DFT results

[DD-RSH-CAM] Al7BN8 [Cm, no. 8], silicon in an interstitial position (Si_i), ordered phase of the alloy: closest silicon–nitrogen distance, charge state +2 = 1.75 Å, closest silicon–nitrogen distance, charge state +1 = 1.76 Å, closest silicon–nitrogen distance, charge state 0 = 1.77 Å, closest silicon–nitrogen distance, charge state -1 = 1.79 Å, closest silicon–boron distance, charge state -2 = 1.81 Å, closest silicon–boron distance, charge state -3 = 1.78 Å